DFT results

Q: What does DFT-r2SCAN give for Sc2TiZnN in P4/mmm (under uniaxial strain of -4.5% in the [001] direction)?
A: The DOS within ~0.2 eV of EF is 0.572 states/eV per atom, the ΔE vs. the undeformed cell is 30.09 meV atom⁻¹ and the uniaxial tensile stress (negative in compression) is -13.78 GPa.

Task: estimate the MS2 result for Ba2Mg4GaSn3 in P-4m2.
Answer: DOS within ~0.2 eV of EF 0.372 states/eV per atom

Task: estimate the r2SCAN+rVV10 result for Sn5SiC4 in R3m (at 2 GPa) (remark: doubtful: the k-mesh, or the interpolation on it, may be too coarse).
Answer: DOS within ~0.2 eV of EF 0.345 states/eV per atom

Task: estimate the DFT-r2SCAN result for Hf2Sc4CuAu in Pmmm (+4.5% [010]/[001] shear strain).
Answer: DOS within ~0.2 eV of EF 0.967 states/eV per atom, ΔE vs. the undeformed cell 6.875 meV atom⁻¹ and shear stress τ 2.543 GPa

Q: What does HSEsol give for PtNiSi in P4/nmm?
A: The DOS within ~0.2 eV of EF is 0.085 states/eV per atom.

Task: estimate the TM result for Ca2Au2AsSb in P3m1.
Answer: DOS within ~0.2 eV of EF 0.057 states/eV per atom

Task: estimate the DFT (LDA) result for Fe4Co3Ni in Pmmm.
Answer: DOS within ~0.2 eV of EF 1.000 states/eV per atom, spin polarisation of the electronic states near the Fermi level -73.59 % and largest single-site spin moment (m_max) 2.605 μB

Q: What does DFT-r2SCAN give for BaZnCdGa2 in Imm2?
A: The DOS within ~0.2 eV of EF is 0.388 states/eV per atom, the Voigt–Reuss–Hill shear modulus is 30.55 GPa, the modulus of elasticity (Hill average) is 75.94 GPa, the νH is 0.243, the aggregate compressional wave velocity VP is 3.746 km/s and the vt (polycrystal) is 2.183 km/s.

Q: What does MVS give for CoPd2Zn in P4mm (-0.75% isotropic strain within the (001) plane)?
A: The DOS within ~0.2 eV of EF is 0.617 states/eV per atom, the mean Fermi speed is 3.721 10⁵ m/s, the spin polarisation of the electronic states near the Fermi level is -47.24 % and the largest single-site spin moment (m_max) is 1.935 μB.

Task: estimate the DFT-PBEsol result for V5Se4 in I4/m (at p = 12 GPa).
Answer: DOS within ~0.2 eV of EF 0.623 states/eV per atom

Q: What does DFT-HSE06 give for Sc2Rh4TlAl in P4/mmm?
A: The DOS within ~0.2 eV of EF is 0.130 states/eV per atom.

Task: estimate the DFT-HSE06 result for NiPt3Te4 in Fmmm (+3% (001) biaxial strain, out-of-plane dimension fixed).
Answer: DOS within ~0.2 eV of EF 0.077 states/eV per atom